Calculated properties

HSE06 gives a Re dopant on a Sn site in ordered inverse spinel dizinc stannate [P4122, #91] a nearest-neighbour Re–O distance, charge state 0 of 2.00 Å and an off-center displacement of Re (charge state 0) of 0.03 Å.
PBEsol ΔSCF on r²SCAN+rVV10 geometries gives a surface N atom (bonded to 2 H and Si, and to Ni of the adsorbate; 0.1 Å below the adsorbate-free surface's top heavy atom; one of 2 alike) beside the adsorbed product of the step N-H* + NiCp2 → N-Ni(C5H5)* + CpH on β-Si3N4(0001) with 6.0 NH2 and 6.0 NH per nm² (coverage 0.67 per nm²) (remark: its lab check passed, but had no case like this; the product may have lower forms) a N 1s BE (vs. E_vac of the adsorbate-free surface, one-point calibration to experiment) of 402.64 eV and an EB(N 1s) − EB(substrate N 1s) of 2.09 eV.
r²SCAN ΔSCF predicts that a Ga atom (neighbours O at 1.76, 1.78 and 1.80 Å; nearest metal Zn at 3.00 Å; 2.09 Å from the defect) at an O vacancy (charge +2; the missing O was bonded to 2 Ga and 1 Zn; nearest metals Ga at 2.1 Å, Zn at 2.6 Å, Zn at 3.0 Å, Ga at 3.3 Å and Zn at 3.4 Å) in amorphous Ga-Zn oxide (Ga:Zn = 1:5) (remark: not checked against measurements; a learned potential made the glass; without the cell's charged background, about 0.2 eV higher per unit of positive charge) has a Ga 2p binding energy relative to the average for gallium in the defect-free film of 1.14 eV.
ωB97M-V/SMD//B3LYP-D4 gives the transformation of S(O)2(OH)(OOH) plus GeH(OH)(SiH3)2 into H2SO4 plus GeH(OH)(SiH3)(OSiH3) under aqueous conditions (undissociated molecules at 1 mol/L in pure water, no explicit solvent) (remark: checked against only a few measurements) a ΔG_rxn at 25 °C of -469.3 kJ mol⁻¹ and an electronic reaction energy ΔE of -474.3 kJ mol⁻¹.
r²SCAN-D4//ωB97X-D3(BJ) predicts that the gas-phase dissociative electron attachment e⁻ + Se(tBu)2 → Se(tBu)⁻ + tBu (remark: not checked against measurements) has a thermodynamic threshold (T = 0 K) of 0.24 eV.
r²SCAN+rVV10 predicts that the added Mo atom (originally bonded to 4 Mo) carrying 2 acac on Mo(110) with a single adatom (1.75 nm² cell) (remark: a state may be metastable) has a minimum Mo-surface bond length of 2.55 Å and a residual coordination number of the Mo atom to the surface of 4.
HSE06 predicts that a defect pair of a F dopant on an O site and a Si dopant on a Ge site in quartz-type germanium(IV) oxide (charge 0, spin 1/2, about C1 symmetry, nucleus: O with 1 Si at 1.62 Å and 1 Ge at 1.75 Å, 3.49 Å from the atom with the most spin) (remark: this charge is never the stable one) has a ¹⁷O isotropic hyperfine coupling constant of -7.39 MHz, a ¹⁷O anisotropic hfi parameter (A∥ − a)/2 of -0.58 MHz, an e²qQ/h for ¹⁷O of -6.74 MHz, a η_EFG of 0.43, a ∫(ρ↑ − ρ↓) dV over the atom's Voronoi cell of 0.009 electrons and a s-orbital spin population in the atom's PAW sphere of 0.001 electrons.
r2SCAN gives an O atom (bonded to 4 In; 3.14 Å from the defect) at an O vacancy (charge 0; the missing O was bonded to 1 In and 2 Zn; nearest metals Zn at 1.6 Å, Zn at 1.6 Å, In at 1.8 Å, In at 3.1 Å and In at 3.6 Å) in amorphous indium-zinc oxide (5:1 In:Zn) (remark: such values missed their lab check; a learned potential made the glass; the sign means little, as η is near 1) a nuclear quadrupole coupling constant C_Q of ¹⁷O of 1.57 MHz and a quadrupolar asymmetry of 0.98.
r2SCAN predicts that diffusion of the interstitial O along the (112)[1-10] symmetric tilt grain boundary in C11b WSi2 (remark: not checked against measurements; some host atoms leave their sites in the lowest form) has a migration barrier along [1-10] of 0.97 eV, a migration barrier along [11-1] of 1.28 eV, a migration barrier along the easiest direction, referenced to bulk of 0.02 eV and a migration barrier in the easiest direction minus the bulk's, plus the segregation energy of -2.02 eV.
LAK on r²SCAN geometries gives a Zn atom (bonded to 5 O; 2.41 Å from the defect) at interstitial H (charge -1; as a hydroxyl; nearest metals Zn at 2.4 Å, Ga at 2.4 Å, In at 2.6 Å, In at 2.8 Å and Zn at 3.0 Å) in amorphous oxide with a metal composition of In:Ga:Zn = 2:1:3 (remark: such values missed their lab check; a learned potential made the glass; metals trap two of the electrons, and in HSE06 such forms are almost never as stable as charge +1; the sign means little, as η is near 1) a C_Q (e²qQ/h) of ⁶⁷Zn of -25.3 MHz.
DLPNO-CCSD(T)/CBS//B3LYP-D4 plus ωB97M-V/SMD solvation predicts that aqueous HF2⁻ etching of the Si–Si bond in Si(OH)3-SiH2PH2, a cluster model of P-doped Si (3 further explicit waters, etchant at 1 mol/L, associative path) (remark: this method missed its lab check) has an overall free-energy barrier ΔG‡ (25 °C, largest climb from the reactants or any earlier minimum) of 59.9 kJ mol⁻¹ and a log₁₀(k_TST/s⁻¹) per bond (25 °C, [etchant] = 1 M) of 2.3.
HSE06 ΔSCF predicts that an O atom (bonded to 3 Al at 1.79 to 1.94 Å; 2.8 Å from the defect's centre; 4.5 Å into the amorphous Al2O3 from the interface) at an O vacancy with added N (charge -1; 2.6 Å into the amorphous Al2O3 from the interface) in a stack of amorphous Al2O3 film on amorphous InGaZnO4 (remark: atoms' shifts narrowly missed their lab check; one small model of the interface; includes a wider rearrangement of the stack) has an O 1s BE shift (reference: mean peak position inside the amorphous Al2O3, defect absent) of -0.18 eV.
r2SCAN predicts that N at the Σ17 (410)[001] symmetric tilt grain boundary in fcc Cu (1.26 solute atoms per nm²) (remark: this method missed its lab check) has a minimum segregation energy over all sites, relative to the most stable bulk Cu site (negative if bound) of -1.07 eV.
CCSD(T)//ωB97X-D3(BJ) predicts that the gas-phase dissociation CrOCl4 → CrOCl3 + Cl (remark: not checked against measurements; some of this molecule's thresholds have a large triples correction) has a bond cleavage energy at 0 K of 0.48 eV.
rev-vdW-DF2 gives the surface reaction CHCCHCHO_ads → CHCCHCO_ads + H_ads on single-crystal Rh(100) (remark: this method missed its lab check) an Ea from the adsorbed reactant of 0.66 eV.
PBEsol on r²SCAN geometries gives dissolved Zn in TiB2 [P6/mmm] (rich limits set by the pure elements or spontaneous vacancies, ignoring other compounds) (remark: not checked against measurements; may not be converged with the cell's size; this route is in doubt) an activation energy for interstitial diffusion at equilibrium under Ti-rich conditions, referenced to the most stable site of 8.25 eV and an activation energy for interstitial diffusion at equilibrium under B-rich conditions, referenced to the most stable site of 8.95 eV.